crystal; system; method; remark; result
aqueous cleavage of the Si-N bond of the silicon oxynitride cluster model Si(OSiH3)2(NH2)-NHSiH3 by HF2⁻ with NH4⁺; 3 further explicit waters, etchant at 1 mol/L, its parts already together, associative path; LC-ωPBE-D3(BJ)/SMD//B3LYP-D4; this method missed its lab check; "ΔG(INT3, adduct) vs. separated reactants at 25 °C -27.6 kJ/mol; ΔG_TS4 relative to the sum of the isolated reactants (Si-N scission, T = 25 °C) 2.0 kJ/mol; ΔG of the product complex vs. separated reactants (25 °C) -43.0 kJ/mol"
hydrolytic cleavage of the B–N bond of the BN cluster B(NH2)2-NHB(NH2)2 in aqueous solution, aided by H3PO4; 3 further explicit waters, etchant at 1 mol/L, associative path; LC-ωPBE-D3(BJ)/SMD//B3LYP-D4; this method missed its lab check; "ΔG(INT3, adduct) vs. separated reactants at 25 °C -67.9 kJ/mol; Gibbs free energy of the fourth transition state (3 H transfers) relative to the separated reactants at 25 °C -5.0 kJ/mol; ΔG_IM4 relative to the sum of the isolated reactants (adduct, T = 25 °C) -51.8 kJ/mol; Gibbs energy change from the separated reactants to the fifth transition state (B–N bond rupture) at 25 °C -5.6 kJ/mol; ΔG of the product complex vs. separated reactants (25 °C) -90.0 kJ/mol"
silicon nitride Si-N scission by HF2⁻ with NH4⁺ (aqueous, cluster model Si(OH)F2-NHSiH3); 3 further explicit waters, etchant at 1 mol/L, its parts already together, associative path; ωB97M-V/SMD//B3LYP-D4; this method missed its lab check; "ΔG(INT3, adduct) vs. separated reactants at 25 °C -17.1 kJ/mol; Gibbs energy ΔG of the fourth TS (silicon–nitrogen bond cleavage and hydrogen transfer) relative to the separate reactants at 25 °C -1.0 kJ/mol; ΔG of the product complex vs. separated reactants (25 °C) -45.3 kJ/mol"
H3O⁺-mediated Si–O bond hydrolysis in Si(OSiH3)F2–OSiH3 (SiO2 cluster model) in aqueous solution; 6 further explicit waters, etchant at 1 mol/L, associative path; LC-ωPBE-D3(BJ)/SMD//B3LYP-D4; "this method missed its lab check; probably too high, as the hydronium must stay beside the bond"; "ΔG(INT3, adduct) vs. separated reactants at 25 °C 53.1 kJ/mol; ΔG_TS4 relative to the sum of the isolated reactants (Si-O scission, T = 25 °C) 58.4 kJ/mol; ΔG of the product complex vs. separated reactants (25 °C) 43.0 kJ/mol"